## AuAsO$_{4}$ in C2/c
r2SCAN meta-GGA results
mean phonon frequency (Au): 152 cm-1
mean phonon frequency (As): 321 cm-1
mean phonon frequency (O): 484 cm-1

## ErNa$_{3}$Cl$_{6}$ in P2$_{1}$/c
r2SCAN+rVV10 results
mean phonon frequency (Na): 140 cm-1
mean phonon frequency (Er): 109 cm-1
mean phonon frequency (Cl): 153 cm-1

## SrPF$_{7}$ in P$\bar{1}$
r2SCAN meta-GGA results
mean phonon frequency (Sr): 133 cm-1
mean phonon frequency (P): 626 cm-1
mean phonon frequency (F): 368 cm-1

## AgGeSiP$_{3}$ in Cm
r2SCAN meta-GGA results
mean phonon frequency: 253 cm-1
Debye temperature of the mean phonon frequency: 485 K
widest phonon gap: 30 cm-1
zero point energy: 47.0 meV/atom
isochoric specific heat at 298 K: 0.428 J/(g K)

## Rh$_{2}$CaSr$_{7}$O$_{12}$ in R32
r2SCAN meta-GGA results
mean phonon frequency: 280 cm-1
Debye temperature of the mean phonon frequency: 537 K
widest phonon gap: 16 cm-1
zero point energy: 52.0 meV/atom
isochoric specific heat at 298 K: 0.439 J/(g K)

## Sm$_{2}$ZnS$_{2}$O$_{14}$Te$_{2}$ in P$\bar{1}$
r2SCAN meta-GGA results
mean phonon frequency (Sm): 136 cm-1
mean phonon frequency (Zn): 176 cm-1
mean phonon frequency (Te): 186 cm-1
mean phonon frequency (S): 685 cm-1
mean phonon frequency (O): 473 cm-1

## PdLaP in P6$_{3}$/mmc
r2SCAN meta-GGA results
mean phonon frequency (La): 103 cm-1
mean phonon frequency (Pd): 111 cm-1
mean phonon frequency (P): 236 cm-1

## GaCu$_{2}$Ca$_{2}$ in Immm
r2SCAN meta-GGA results
mean phonon frequency (Ca): 159 cm-1
mean phonon frequency (Cu): 120 cm-1
mean phonon frequency (Ga): 129 cm-1

## C$_{8}$H$_{22}$Al$_{2}$F$_{2}$N$_{2}$O$_{8}$P$_{2}$ in P$\bar{1}$
r2SCAN+rVV10 results
mean phonon frequency (N): 796 cm-1
mean phonon frequency (H): 1694 cm-1
mean phonon frequency (Al): 488 cm-1
mean phonon frequency (C): 795 cm-1
mean phonon frequency (P): 649 cm-1
mean phonon frequency (O): 518 cm-1

## rock-salt NaBr in Fm-3m
r2SCAN+rVV10 results
mean phonon frequency (Na): 149 cm-1
mean phonon frequency (Br): 88 cm-1

## SnBaTe$_{2}$ in P2$_{1}$/c
r2SCAN+rVV10 results
mean phonon frequency (Ba): 78 cm-1
mean phonon frequency (Sn): 91 cm-1
mean phonon frequency (Te): 88 cm-1

## Ba$_{3}$Te$_{2}$Se in P$\bar{3}$m1
r2SCAN+rVV10 results
mean phonon frequency (Ba): 83 cm-1
mean phonon frequency (Te): 85 cm-1
mean phonon frequency (Se): 102 cm-1

## LaNaSe$_{2}$ in R$\bar{3}$m
r2SCAN+rVV10 results
mean phonon frequency (Na): 135 cm-1
mean phonon frequency (La): 111 cm-1
mean phonon frequency (Se): 123 cm-1

## Ca4Al6O12S in I-43m
r2SCAN meta-GGA results
mean phonon frequency (Ca): 207 cm-1
mean phonon frequency (Al): 492 cm-1
mean phonon frequency (O): 477 cm-1
mean phonon frequency (S): 194 cm-1

## K2PdAs2 in Cmcm
r2SCAN+rVV10 results
mean phonon frequency (K): 107 cm-1
mean phonon frequency (Pd): 122 cm-1
mean phonon frequency (As): 144 cm-1

## TiCl$_{3}$ in C2/c
r2SCAN+U+rVV10 results
mean phonon frequency (Ti): 230 cm-1
mean phonon frequency (Cl): 187 cm-1

## krieselite (Al$_{2}$GeO$_{4}$F$_{2}$)
r2SCAN meta-GGA results
mean phonon frequency (Al): 441 cm-1
mean phonon frequency (Ge): 318 cm-1
mean phonon frequency (O): 541 cm-1
mean phonon frequency (F): 357 cm-1

## (O2)SnF5 in C2
r2SCAN+rVV10 results
mean phonon frequency (Sn): 206 cm-1
mean phonon frequency (O): 447 cm-1
mean phonon frequency (F): 283 cm-1

## Na2GeO3 in Cmc21
r2SCAN meta-GGA results
mean phonon frequency (Na): 206 cm-1
mean phonon frequency (Ge): 293 cm-1
mean phonon frequency (O): 441 cm-1

## LiBa3SbO6 in R-3c
r2SCAN meta-GGA results
mean phonon frequency (Li): 229 cm-1
mean phonon frequency (Ba): 109 cm-1
mean phonon frequency (Sb): 234 cm-1
mean phonon frequency (O): 357 cm-1

## AgSr$_{2}$F$_{8}$ in Immm
r2SCAN meta-GGA results
mean phonon frequency (Ag): 202 cm-1
mean phonon frequency (Sr): 126 cm-1
mean phonon frequency (F): 266 cm-1

## Cs2IrTe3O12 in C2/m
r2SCAN meta-GGA results
mean phonon frequency (Cs): 66 cm-1
mean phonon frequency (Ir): 192 cm-1
mean phonon frequency (Te): 250 cm-1
mean phonon frequency (O): 437 cm-1

## NbS$_{2}$F$_{2}$ in P$\bar{1}$
r2SCAN+rVV10 results
mean phonon frequency (Nb): 256 cm-1
mean phonon frequency (S): 292 cm-1
mean phonon frequency (F): 322 cm-1

## LaCu3Rh4O12 in Im-3
r2SCAN meta-GGA results
mean phonon frequency (La): 132 cm-1
mean phonon frequency (Cu): 260 cm-1
mean phonon frequency (Rh): 239 cm-1
mean phonon frequency (O): 455 cm-1